* La6P3TeS2 in C2/m: r2SCAN+rVV10 states at the Fermi level per eV per atom of its element (La 5d) 0.59, states at the Fermi level per eV per atom of its element (La 4f) 0.093, states at the Fermi level per eV per atom of its element (P 3p) 0.062, states at the Fermi level per eV per atom of its element (Te 5s) 0.002, states at the Fermi level per eV per atom of its element (Te 5p) 0.073, states at the Fermi level per eV per atom of its element (S 3p) 0.058
* ZrMnSi in Pnma: r2SCAN states at the Fermi level per eV per atom of its element (Zr 4d) 0.33, states at the Fermi level per eV per atom of its element (Mn 3d) 0.29, states at the Fermi level per eV per atom of its element (Si 3p) 0.053
* Ca2PdAu in Fm-3m: r2SCAN states at the Fermi level per eV per atom of its element (Ca 3d) 0.55, states at the Fermi level per eV per atom of its element (Pd 4d) 0.085, states at the Fermi level per eV per atom of its element (Au 5d) 0.034
* MgRu$_4$Sn$_3$ in I4/mmm: r2SCAN states at the Fermi level per eV per atom of its element (Ru 4d) 0.43, states at the Fermi level per eV per atom of its element (Sn 5s) 0.014, states at the Fermi level per eV per atom of its element (Sn 5p) 0.11
* Fr$_2$CrAs$_2$ in Ibam: r2SCAN+rVV10 states at the Fermi level per eV per atom of its element (Cr 3d) 0.96, states at the Fermi level per eV per atom of its element (As 4s) 0.005, states at the Fermi level per eV per atom of its element (As 4p) 1.01
* SbP$_5$ in P2$_1$/m: r2SCAN states at the Fermi level per eV per atom of its element (Sb 5s) 0.013, states at the Fermi level per eV per atom of its element (Sb 5p) 0.16, states at the Fermi level per eV per atom of its element (P 3p) 0.064
* Y3ScTe4 in Cmmm: r2SCAN+rVV10 states at the Fermi level per eV per atom of its element (Y 4d) 0.93, states at the Fermi level per eV per atom of its element (Sc 3d) 1.67, states at the Fermi level per eV per atom of its element (Te 5s) 0.010, states at the Fermi level per eV per atom of its element (Te 5p) 0.084
* GaBi (gallium bismide) in P4/nmm: r2SCAN+rVV10 states at the Fermi level per eV per atom of its element (Ga 4s) 0.13, states at the Fermi level per eV per atom of its element (Ga 4p) 0.25, states at the Fermi level per eV per atom of its element (Bi 6s) 0.015, states at the Fermi level per eV per atom of its element (Bi 6p) 0.53